DFT results

compound; space group; case; theory; result
Nb2Mo4IrAl intermetallic; Pm, No. 6; neutral antisite Nb on the Ir sublattice, cell size N_atoms = 32; DFT-r2SCAN; N(E) within ~0.4 eV of EF 0.866 states/eV per atom
W2V2S7Se; P3m1, No. 156; Cl substituting for S (site 6 of 7), 1 of 21 replaced; HSE06+D3(BJ); "N(E) within ~0.4 eV of EF 0.097 states/eV per atom; spin polarisation near the Fermi level -42.44 %; net spin magnetisation per cell 5.268 Bohr magnetons; highest spin magnetic moment among all atomic sites 1.181 Bohr magnetons"
Sc2GeTe; R3m; Sb substituting for Te, 1 in 7; vdW-DF3-opt1; N(E) within ~0.4 eV of EF 0.398 states/eV per atom
HfZr2TiN4 (hafnium zirconium titanium nitride); P4mm, No. 99; -; DFT-r2SCAN; N(E) within ~0.4 eV of EF 0.367 states/eV per atom
rocksalt HfN; Fm-3m, No. 225; -; optPBE-vdW; N(E) within ~0.4 eV of EF 0.294 states/eV per atom
SrCaGa4 intermetallic; F-43m, No. 216; Na substituting for Sr, 25% Na substitution; HISS; N(E) within ~0.4 eV of EF 0.378 states/eV per atom
TiSi (titanium silicide); Cmmm, No. 65; -; WC; N(E) within ~0.4 eV of EF 0.611 states/eV per atom
Rb2AcOsO6 (rubidium actinium osmium oxide); Fm-3m, No. 225; -; DFT-PBEsol; N(E) within ~0.4 eV of EF 0.471 states/eV per atom